First-principles data

Task: estimate the rev-vdW-DF2//r²SCAN+rVV10 result for tetrakis(dimethylamido)titanium adsorbed on a full inhibitor layer of acetylacetone (enol) (bound by Hacac + NH2* → C5H7O2* + NH3; 3.4 per nm²), less one molecule per cell, on a-Si3N4 with 4.3 NH2/nm² and 4.3 NH/nm² (1.16 nm² cell) (remark: not checked against measurements; one patch of a glass that a learned potential made; the slab has a lower form).
Answer: molecular ΔE_ads (negative for binding) -0.50 eV

Task: estimate the B2GP-PLYP-D3(BJ)//ωB97X-D3(BJ) result for the gas-phase dissociative electron attachment e⁻ + SiH3(StBu) → SiH2(StBu) + H⁻ (remark: not checked against measurements).
Answer: Eth (thermochemical, 0 K) 3.18 eV

Q: What does LAK on r²SCAN geometries give for an H atom (of a hydroxyl; nearest O at 1.008 and 1.58 Å; its O has Ga at 1.87 Å (which has 4 O), Ga at 2.11 Å (6 O), Ga at 2.22 Å (5 O)) at an O vacancy holding two H (charge +2; as one H on metal and a hydroxyl; the missing O was bonded to 1 In and 2 Ga; nearest metals Ga at 1.6 Å, Ga at 2.0 Å, In at 2.6 Å, Ga at 3.2 Å and Ga at 3.3 Å) in a-In–Ga–Zn–O with cation ratio In:Ga:Zn = 1:4:1 (remark: such values missed their lab check, which had only other elements; a learned potential made the glass)?
A: The ²H quadrupole coupling constant C_Q is 0.169 MHz and the quadrupolar asymmetry parameter ηQ is 0.08.

Task: estimate the r²SCAN+rVV10 result for GaEt3 adsorbed on chlorinated monoclinic HfO2(-111), with 2.3 terminal Cl and 6.9 bridging Cl per nm² (coverage 0.76 per nm², intact) (remark: not checked against measurements).
Answer: electronic adsorption energy ΔE_ads, exothermic negative -0.72 eV

Q: What does r²SCAN+rVV10//rev-vdW-DF2 give for CH3CH2CH* → CH3CH2C* + H* on Ru(10-15) (remark: not checked against measurements)?
A: The ΔrE for separately adsorbed species is -0.73 eV.

Q: What does LAK on r²SCAN geometries give for a Zn atom (neighbours O at 1.91, 1.97, 2.07 and 2.11 Å; nearest metal Ga at 2.85 Å; 5.99 Å from the defect) at an O vacancy (charge +1; the missing O was bonded to 2 Ga and 1 Zn; nearest metals Ga at 1.1 Å, Zn at 2.1 Å, Ga at 2.8 Å, Ga at 3.0 Å and Ga at 3.2 Å) in a-InGaZnO4 (remark: a learned potential made the glass; this form is never the stable one in HSE06)?
A: The atomic s spin population ρs in the PAW sphere is -0.003 electrons, the α minus β p-electron population in the atom's PAW sphere is 0.001 electrons and the atomic d spin population ρd within the PAW radius is 0.013 electrons.

Q: What does HSE06-D3(BJ)//r²SCAN+rVV10 give for the reaction [C2H5O]* + Hf(NMe2)4 → NMe2* + [C2H5O]Hf(NMe2)3 (Hf(NMe2)4 = tetrakis(dimethylamido)hafnium) at a full inhibitor layer of ethanol (bound by EtOH + OH* → C2H5O* + H2O; 4.7 per nm²), less one molecule per cell, on a-Ta2O5 with a surface OH coverage of 4.7 per nm² (1.27 nm² cell) (remark: not checked against measurements; one patch of a glass that a learned potential made; the slab has a lower form)?
A: The energy of the separated products relative to the separated reactants is -0.18 eV.

Task: estimate the B3LYP-D4/C-PCM result for the first intermediate in the aqueous cleavage of the In-O bond of [In(OH)3-OSi(OH)3]⁻ (a cluster model of a silicate of In) by H3PO4 (3 further explicit waters, etchant at 1 mol/L, a path on which the metal first binds the new group; at this point: with the bond whole and a new group other than water on the metal).
Answer: distance between the central In and the leaving O 2.109 Å